* low-density amorphous InGaZnO4 (5.53 g/cm³), O atom (bonded to 1 In and 2 Zn; to 2 In and 2 Zn without the defect; 2.94 Å from the defect) at an O vacancy holding one H (charge -1; as H on metal; the missing O was bonded to 1 In, 1 Ga and 2 Zn; nearest metals Zn at 1.9 Å, Ga at 1.9 Å, In at 2.3 Å, Zn at 2.4 Å and Ga at 3.5 Å): HSE06 on r²SCAN geometries (remark: such values missed their lab check; a learned potential made the glass; it may ionize in a larger cell; metals trap two of the electrons, and in HSE06 such forms are almost never as stable as charge +1) C_Q (e²qQ/h) of ¹⁷O 5.40 MHz